Cu2CdSiS4 (Pmn21), Ge substituting for Cd, 1 in 4 by HSE06 (remark: doubtful: it includes the strain energy of another functional's geometry) → substitution energy E_sub 1.81 eV
Ga8Te4Se3S (P1), Bi replacing Se (BiSe) (site 2 of 3), substituted fraction x = 1/6 by OFR2 (remark: doubtful: it includes the strain energy of another functional's geometry) → substitution energy E_sub 1.81 eV
MgSrBa2 (P4/mmm), In replacing Mg (InMg), substituted fraction x = 1/8 by r2SCAN → substitution energy E_sub -1.13 eV
A15 PdTi3, Pt replacing Pd (PtPd), substituted fraction x = 1/8 by HSE06 → substitution energy E_sub -1.35 eV
Zn10Cu2Zr (P-1), Au replacing Zn (AuZn) (10-fold site), substituted fraction x = 1/20 by r2SCAN → substitution energy E_sub -0.15 eV
NiTi2 (Fd-3m), Hf replacing Ti (HfTi) (6-fold site), substituted fraction x = 1/16 by PET-OMat-S (machine-learned potential) → substitution energy E_sub 0.28 eV
Ni3Pt4CoSi8 (Pm), Fe replacing Pt (FePt) (site 1 of 4), substituted fraction x = 1/8 by SevenNet-0 (machine-learned potential) → substitution energy E_sub 0.40 eV
A15 V3Ge, Mg replacing Ge (Mg_Ge), substituted fraction x = 1/8 by BLYP (remark: doubtful: it includes the strain energy of another functional's geometry) → substitution energy E_sub 2.25 eV
Mn3Cs2Se4 (Ibam), Bi replacing Mn (BiMn) (site 1 of 2), substituted fraction x = 1/12 by r2SCAN (remark: not the ground state) → substitution energy E_sub 2.44 eV
A15 V3Au (Pm-3n), Rh substituting for V, 1 in 24 by SevenNet-l3i5 (machine-learned potential) → substitution energy E_sub -0.77 eV
In2S3 (I41/amd), Ge substituting for In (site 1 of 3), 1 in 16 by PBEsol → substitution energy E_sub 1.28 eV
Cd5PbSe6 (R3), Sb replacing Se (SbSe) (site 2 of 4), substituted fraction x = 1/24 by PBEsol+D3(BJ) (remark: doubtful: it includes the strain energy of another functional's geometry) → substitution energy E_sub 1.77 eV
luzonite Cu3AsS4, Se replacing As (SeAs), substituted fraction x = 1/4 by r2SCAN → substitution energy E_sub 1.66 eV
Bi3Se4 (R-3m), Ti replacing Bi (TiBi) (site 1 of 2), substituted fraction x = 1/12 by rVV10 → substitution energy E_sub -0.78 eV
AlSc5N6 (P-3m1), Cd replacing Sc (CdSc) (site 3 of 3), substituted fraction x = 1/20 by PBEsol → substitution energy E_sub 6.58 eV
Ag5Au7 (C2/m), Pd replacing Ag (PdAg) (next to 5 Ag and 7 Au), substituted fraction x = 1/15 by HSE06 (remark: doubtful) → substitution energy E_sub -0.30 eV
SnHgCu2Te4 (I-42m), Br replacing Te (BrTe), substituted fraction x = 1/16 by r2SCAN → substitution energy E_sub 0.00 eV
Ni9Ge2As (P4/mmm), In replacing Ge (InGe), substituted fraction x = 1/8 by MACE-MPA-0 (machine-learned potential) → substitution energy E_sub 0.98 eV
SnSi2 (P2/m), N replacing Si (NSi) (site 2 of 4), substituted fraction x = 1/16 by PBEsol → substitution energy E_sub 0.81 eV
sodium tetrachlorogallate (P2_12_12_1), Cd replacing Na (CdNa), substituted fraction x = 1/4 by AM05 (remark: doubtful: it includes the strain energy of another functional's geometry) → substitution energy E_sub 3.38 eV
PbZnBa (P6_3/mmc), Cd replacing Zn (CdZn), substituted fraction x = 1/8 by r2SCAN → substitution energy E_sub -0.10 eV
PdVNb6 (I4/mmm), Pt replacing Pd (Pt_Pd), substituted fraction x = 1/4 by N12 (remark: doubtful: it includes the strain energy of another functional's geometry) → substitution energy E_sub -0.97 eV
Ga2Se2Te (I4_1md), Ni replacing Ga (NiGa), substituted fraction x = 1/16 by SevenNet-0 (machine-learned potential) → substitution energy E_sub 1.30 eV
AgYSSe (P2_1), P replacing Se (PSe), substituted fraction x = 1/8 by PBEsol → substitution energy E_sub 2.03 eV
AlNiSc (P31m), Ga replacing Al (GaAl), substituted fraction x = 1/9 by HSE06 → substitution energy E_sub -0.11 eV
SrCaZnAs2 (Cmc21), S substituting for As (6-fold site), 1 in 12 by r2SCAN+SOC (remark: doubtful) → substitution energy E_sub -0.23 eV
D03 triiron aluminide, Ta replacing Fe (TaFe) (next to 8 Fe), substituted fraction x = 1/24 by r2SCAN → substitution energy E_sub 0.36 eV
ZrS (P4/nmm), Br substituting for S, 1 in 16 by optB86b-vdW (remark: doubtful: it includes the strain energy of another functional's geometry) → substitution energy E_sub 2.09 eV
BaGe7P12 (R-3), Sb substituting for Ge (6-fold site), 1 in 14 by r2SCAN+SOC → substitution energy E_sub 0.76 eV
Au2Sr2Ge3 (P2_1/m), As replacing Ge (AsGe) (9-fold site), substituted fraction x = 1/12 by MS0 (remark: doubtful: it includes the strain energy of another functional's geometry) → substitution energy E_sub -0.44 eV
MnScAsO (P4/nmm), Cd replacing Sc (CdSc), substituted fraction x = 1/8 by r2SCAN (remark: doubtful: it includes the strain energy of another functional's geometry) → substitution energy E_sub 4.72 eV
Ni4Pd3Ge4 (Imm2), Al replacing Ge (AlGe) (9-fold site), substituted fraction x = 1/12 by PET-OMAD-S (machine-learned potential) → substitution energy E_sub -0.60 eV